DFT results

According to r2SCAN+rVV10, the reaction O-H* + WCl5 → O-WCl4* + HCl at a full inhibitor layer of (dimethylamino)trimethylsilane (bound by SiMe3(NMe2) + H* → SiC3H9* + C2H7N; 2.8 per nm²) on amorphous SiO2 with 4.1 OH per nm² (1.45 nm² cell) (remark: one patch of a glass that a learned potential made; the slab has a lower form) has a Bader net atomic charge of the reacting O at the saddle point of -1.37 e, a Bader net atomic charge of the reacting H at the saddle point of 0.49 e, a Bader net atomic charge of the reacting W at the saddle point of 2.38 e and a Bader net atomic charge of the reacting Cl at the saddle point of -0.46 e.